{"formula": "CdMg4SSe4", "sg": "Imm2", "xc": "hybrid DFT (HSE06)", "calculated band gap [eV]": 3.09}
{"formula": "monoclinic InAgSSe", "sg": "Cc, #9", "xc": "TASK", "calculated band gap [eV]": 1.33}
{"formula": "rhombohedral MgLiH3", "sg": "R3c, #161", "xc": "HISS", "calculated band gap [eV]": 5.78}
{"formula": "tetragonal RhZrTi4", "sg": "P4/mmm, #123", "xc": "DFT (PBEsol)", "calculated band gap [eV]": 0.00}
{"formula": "trigonal ZnSn2Pb2Te5", "sg": "P3m1, #156", "xc": "hybrid DFT (HSE06)", "calculated band gap [eV]": 0.93}
{"formula": "tetragonal Zn2BeMnO4", "sg": "I-42m, #121", "case": "-1.6% uniaxial strain along [110]", "xc": "CAM-B3LYP", "calculated band gap [eV]": 5.50}
{"formula": "monoclinic Y2C3N6", "sg": "C2/m, #12", "xc": "DFT (LDA)", "calculated band gap [eV]": 2.29}
{"formula": "trigonal PdMg2", "sg": "P-3m1, #164", "xc": "r2SCAN+rVV10", "calculated band gap [eV]": 0.00}
{"formula": "hexagonal Hf2CAs", "sg": "P6_3/mmc, #194", "xc": "HISS", "calculated band gap [eV]": 0.00}
{"formula": "tetragonal ordered Mg0.2Zn0.8S0.6Te0.4", "sg": "I-4m2, #119", "xc": "rSCAN", "calculated band gap [eV]": 1.78}
{"formula": "Ba2ZnO3", "sg": "C2/c", "xc": "DFT (LDA)", "calculated band gap [eV]": 2.75}
{"formula": "monoclinic AuNa4Br2Cl", "sg": "P2/m, #10", "xc": "optB88-vdW", "calculated band gap [eV]": 2.54}
{"formula": "tetragonal Ag5ScSi", "sg": "P4/mmm, #123", "case": "on the lattice of ScPt5Si", "xc": "rSCAN", "calculated band gap [eV]": 0.00}
{"formula": "cubic AlTiZr2", "sg": "Fm-3m, #225", "xc": "hybrid DFT (HSE06)", "calculated band gap [eV]": 0.00}
{"formula": "tetragonal B7N4P3", "sg": "I-4m2, #119", "case": "at 4.5 GPa", "xc": "hybrid DFT (HSE06)", "calculated band gap [eV]": 1.57}
{"formula": "rhombohedral WTl6O12", "sg": "R-3, #148", "xc": "DFT (PBEsol)", "calculated band gap [eV]": 0.21}
{"formula": "Bi2OSe2", "sg": "Cmc21", "case": "on the lattice of Bi2OS2", "xc": "Hartree-Fock", "calculated band gap [eV]": 6.37}
{"formula": "monoclinic ordered Mg0.6Zn0.4O", "sg": "C2/m, #12", "xc": "hybrid DFT (HSE06)", "calculated band gap [eV]": 4.42}
{"formula": "tetragonal SrHfO3", "sg": "I4/mcm", "xc": "GW (G0W0@PBEsol)", "calculated band gap [eV]": 5.90, "measured": "SrHfO3 (cubic perovskite, Pm-3m): band gap 6.1 eV"}
{"formula": "Cd2Sn4Se5Te", "sg": "P3m1", "xc": "DFT (r2SCAN)", "calculated band gap [eV]": 0.00}
{"formula": "cubic cadmium oxide (CdO)", "sg": "F-43m, #216", "case": "at 6 GPa", "xc": "optB88-vdW", "calculated band gap [eV]": 0.00, "measured": "CdO (Fm-3m) at ambient pressure: optical gap 2.3 eV (direct)"}
{"formula": "rhombohedral Ni3SeO5", "sg": "R3, #146", "xc": "hybrid DFT (HSE06)", "remark": "doubtful: the run may have ended in a false, metastable or unconverged electronic or spin state", "calculated band gap [eV]": 0.33}
{"formula": "cubic AlKCs2F6", "sg": "Fm-3m, #225", "case": "on the lattice of Cs2KSbF6", "xc": "PBE0", "calculated band gap [eV]": 8.31}
{"formula": "BAl2N3", "sg": "Cmc21", "xc": "evGW0@r2SCAN", "calculated band gap [eV]": 6.51}